PdPtTa$_{2}$ (space group #65), +1.5% biaxial strain in the (001) plane, other dimensions held; PBEsol; wavenumber of the lowest-lying optical phonon at the Brillouin zone centre (negative if imaginary) 59.59 cm^-1
Bi$_{2}$O$_{2}$S$_{3}$Sr$_{2}$ (space group #12); r2SCAN; harmonic average of the effective mass of holes over crystal directions 0.552 m_0
Al$_{3}$Ga$_{3}$P$_{2}$Sb$_{4}$ (space group #156), +1.5% uniaxial strain along [11-20], other dimensions held; r2SCAN; ΔE vs. the undeformed cell 1.869 meV/atom; uniaxial stress (tension positive) 1.576 GPa
cubic perovskite CsF$_{3}$Hg (space group #221), -1.2% biaxial strain in the (111) plane; PBEsol (remark: doubtful); harmonic average of the effective mass of holes over crystal directions 0.844 m_0
Ir$_{2}$Si (space group #225); PBEsol (remark: without LO-TO splitting); highest phonon wavenumber at q = 0 (without LO–TO splitting) 390 cm^-1
niobia (space group #12), +1% uniaxial strain along [001]; r2SCAN; static dielectric constant ε$_{0}$ 37.3 [expt.: unstrained Nb2O5 (amorphous): static permittivity = 41.4 (ac value)]
Mg2SnPbS2Se2 (space group Cm), -2% uniaxial strain along [001]; PBEsol; wavenumber of the lowest-lying optical phonon at the Brillouin zone centre (negative if imaginary) 54.75 cm^-1
Mg$_{3}$Ni$_{2}$Rh (space group #123); HSE06 (remark: without LO-TO splitting); highest phonon wavenumber at q = 0 (without LO–TO splitting) 327 cm^-1